Computed values

CuPd2Pt3 [No. 164] was studied in MACE-MPA-0 (machine-learned potential), where its minimum optical phonon frequency ω_min at the Γ point (imaginary modes negative) equals 38.30 cm^-1. Cu2HfSc3 [No. 123] was studied in PET-OMat-S (machine-learned potential), where its minimum optical phonon frequency ω_min at the Γ point (imaginary modes negative) equals 77.47 cm^-1.